{"compound": "elemental sulfur (S)", "space_group": "P3221", "system": "Sb_S defect, 1 in 27", "method": "PBE", "net spin magnetic moment per cell [μB]": 1, "largest local magnetic moment (spin contribution) [μB]": 0.311}
{"compound": "hafnium zirconate (HfZrO4)", "space_group": "Cmmm", "system": "Y_Zr defect, 1 in 4", "method": "PBEsol", "ΔE_sub [eV]": 2.42}
{"compound": "Zn2CdMgO4", "space_group": "Pm", "method": "r²SCAN+D3(BJ)", "remark": "doubtful: it includes the strain energy of another functional's geometry", "excess enthalpy over a mechanical mixture of Pmc21 CdZnO2 and Pmc21 MgZnO2 [meV per atom]": 18.52}
{"compound": "TaNbAl6", "space_group": "C2/m", "system": "(010) surface, 7.7 Å film", "method": "PBE", "average distance from each atom to its closest neighbor [Å]": 2.707, "slab thickness between the outermost nuclei [Å]": 5.837, "separation of the closest pair of atoms [Å]": 2.675}
{"compound": "Pt4S3Se4Te", "space_group": "Pm", "method": "LDA", "electronic DOS in a window of about ±0.4 eV centered on the Fermi energy [states/eV per atom]": 0.249}
{"compound": "Ge3Si3N8", "space_group": "Pm", "system": "O_N defect (site 3 of 8), 1 in 16", "method": "SevenNet-0+D3(BJ) (machine-learned potential)", "ΔE_sub [eV]": -1.10}
{"compound": "InAl2SbAs2", "space_group": "Imm2", "system": "(100) surface, 10.5 Å film", "method": "PBEsol+D3(BJ)", "E_vac − E_CBM [eV]": 4.34}
{"compound": "NbTaAsP", "space_group": "Imm2", "system": "(010) face, 5.1 Å film", "method": "PBEsol", "surface energy per unit area [J/m²]": 2.85}